First-principles data

crystal; case; functional; remark; result
non-crystalline In-Ga oxide of metal composition In:Ga = 1:2; "O atom (bonded to 2 In and 1 Ga; 2.55 Å from the defect) at interstitial H (charge -1; as H on metal; nearest metals Ga at 1.6 Å, In at 2.5 Å, Ga at 2.7 Å, Ga at 2.8 Å and In at 3.5 Å)"; HSE06 on r2SCAN geometries; "such values missed their lab check; a learned potential made the glass; usually not the lowest form at this charge; includes a lasting rearrangement of the glass"; ¹⁷O quadrupolar coupling constant C_Q 4.19 MHz
non-crystalline Ga-Zn oxide of metal composition Ga:Zn = 1:1; "O atom (bonded to 3 Ga; 2.64 Å from the defect) at an O vacancy holding one H (charge +1; as H on metal; the missing O was bonded to 2 Ga and 1 Zn; nearest metals Ga at 1.8 Å, Zn at 2.0 Å, Ga at 2.8 Å, Ga at 3.5 Å and Ga at 3.6 Å)"; LAK on r2SCAN geometries; "such values missed their lab check; a learned potential made the glass"; ¹⁷O quadrupolar coupling constant C_Q 3.81 MHz
non-crystalline In-Zn oxide of metal composition In:Zn = 2:1; O atom (bonded to 4 Zn at 1.89 to 2.02 Å), defect-free quenched configuration #3; r2SCAN with semicore states; "such values missed their lab check; a learned potential made the glass"; ¹⁷O quadrupolar coupling constant C_Q 2.06 MHz
non-crystalline In-Ga oxide of metal composition In:Ga = 3:1; O atom (bonded to 3 In and 1 Ga at 2.10 to 2.21 Å) (the higher in coupling of 2 such), defect-free quenched configuration #8; LAK on r2SCAN geometries; "such values missed their lab check; a learned potential made the glass"; ¹⁷O quadrupolar coupling constant C_Q 1.77 MHz
a-In–Ga–Zn–O with cation ratio In:Ga:Zn = 1:3:6; O atom (bonded to 1 In and 3 Zn at 1.89 to 2.23 Å), defect-free quenched configuration #5; LAK on r2SCAN geometries; "such values missed their lab check; a learned potential made the glass"; ¹⁷O quadrupolar coupling constant C_Q -1.08 MHz
amorphous InGaZnO4 quenched at 3 K/ps; O atom (bonded to 2 Ga and 1 Zn at 1.86 to 1.93 Å), defect-free quenched configuration #6; r2SCAN with semicore states; "such values missed their lab check; a learned potential made the glass"; ¹⁷O quadrupolar coupling constant C_Q 5.23 MHz
amorphous In-Ga-Zn oxide (In:Ga:Zn = 3:1:1); "O atom (bonded to 2 In and 1 Zn; 3.30 Å from the defect) at interstitial H (charge +1; as a hydroxyl; nearest metals In at 2.6 Å, Ga at 2.7 Å, In at 2.7 Å, In at 2.8 Å and In at 2.8 Å)"; LAK on r2SCAN geometries; "such values missed their lab check; a learned potential made the glass"; ¹⁷O quadrupolar coupling constant C_Q 5.35 MHz
a-In–Ga–Zn–O with cation ratio In:Ga:Zn = 3:2:1; O atom (bonded to 2 In and 2 Zn at 1.97 to 2.21 Å), defect-free quenched configuration #3; r2SCAN with semicore states; "such values missed their lab check; a learned potential made the glass"; ¹⁷O quadrupolar coupling constant C_Q 2.95 MHz
amorphous Ga-Zn oxide (Ga:Zn = 5:1); O atom (bonded to 3 Ga at 1.87 to 2.02 Å), defect-free, quenched sample 8; LAK on r2SCAN geometries; "such values missed their lab check; a learned potential made the glass"; ¹⁷O quadrupolar coupling constant C_Q 6.09 MHz
amorphous In-Ga-Zn oxide (In:Ga:Zn = 10:1:1); "O atom (bonded to 4 In; 2.94 Å from the defect) at an O vacancy holding one H (charge +1; as H on metal; the missing O was bonded to 4 In; nearest metals In at 2.0 Å, In at 2.5 Å, In at 2.6 Å, In at 3.4 Å and In at 4.2 Å)"; HSE06 on r2SCAN geometries; "such values missed their lab check; a learned potential made the glass"; ¹⁷O quadrupolar coupling constant C_Q -4.38 MHz
non-crystalline In-Zn oxide of metal composition In:Zn = 1:5; "O atom (bonded to 4 Zn; 3.86 Å from the defect) at an O vacancy (charge +2; the missing O was bonded to 4 Zn; nearest metals Zn at 1.9 Å, Zn at 2.2 Å, Zn at 2.5 Å, Zn at 2.5 Å and Zn at 3.3 Å)"; r2SCAN meta-GGA; "such values missed their lab check; a learned potential made the glass"; "¹⁷O quadrupolar coupling constant C_Q 4.07 MHz; electric field gradient asymmetry parameter 0.11"
amorphous Ga2O3; "O atom (bonded to 3 Ga; 1.85 Å from the defect) at an O vacancy (charge +2; the missing O was bonded to 3 Ga; nearest metals Ga at 1.6 Å, Ga at 2.5 Å, Ga at 2.7 Å, Ga at 3.2 Å and Ga at 3.3 Å)"; r2SCAN meta-GGA; "such values missed their lab check; a learned potential made the glass"; "¹⁷O quadrupolar coupling constant C_Q 7.77 MHz; electric field gradient asymmetry parameter 0.38"